DFT results

Task: estimate the rVV10 result for AsSb3 (space group Cm) (-0.5% equibiaxial strain in (100)).
Answer: volume 31.0 Å3/atom

Task: estimate the SevenNet-0+D3(BJ) (machine-learned potential) result for CdZnO2 (space group P3m1).
Answer: volume 14.3 Å3/atom